Computed values

formula & space group & method & remark & incompressibility [GPa] \\
\hline
MoNbTi3Si3 & P4mm & SevenNet-l3i5 (machine-learned potential) & - & 143 \\
InAgAuPd & I-4m2 & DFT-PBEsol & - & 142 \\
Rb2Li3I5 & C2/m & DFT-r2SCAN & - & 13 \\
Ba4FeCoO6 & C2/m & HISS & - & 96 \\
In2ZnSe4 & P-42m & DFT-PBEsol & - & 38 \\
TiSiC2 & R3m & DFT-PBEsol & - & 192 \\
BiYK2Se3S & Pm & DFT-PBEsol & - & 39 \\
VNb3Ta2C3 & P3m1 & DFT-PBEsol & - & 243 \\
Cu2SrBaSi2 & P-3m1 & DFT-PBEsol & - & 60 \\
Pt5Rh & C2/m & SevenNet-0 (machine-learned potential) & - & 248 \\
Bi2BeCs4 & R-3m & DFT-PBEsol & - & 11 \\
SnRhCoMn & Pmmm & DFT-HSE06 & doubtful: it relaxed to a cell whose proportions differ from the given one's by over 8% & 133 \\